[LDA] Ga₄Hg₁₁P₄Cl₁₆ (C2/m, #12): shortest distance from Ga to its first shell of neighbours = 2.132 Å, longest distance from Ga to its first shell of neighbours = 2.189 Å
[PBEsol] NaTiNb2O6 (P4/mmm): calculated band gap = 0.00 eV
[r2SCAN+D3(BJ)-ATM] zinc-blende CdS (F-43m), +0.75% biaxial strain in the (111) plane: mean electronic relative permittivity = 5.489, long-wavelength refractive index (mean over directions) = 2.343; vs lab value: unstrained CdS (hawleyite, F-43m): refractive index 2.5 (at 589 nm); unstrained CdS (zincblende, F-43m): electronic permittivity 5.27
[PBEsol] WTiCN (P3m1, #156), -2% [0001] uniaxial strain: density of states within about 0.2 eV of the Fermi level = 0.539 states/eV per atom, mean Fermi velocity = 2.399 10⁵ m/s, largest spin moment on one atom = 0.002 μB, energy relative to the unstrained cell = 9.897 meV/atom, uniaxial stress, positive in tension = -15.71 GPa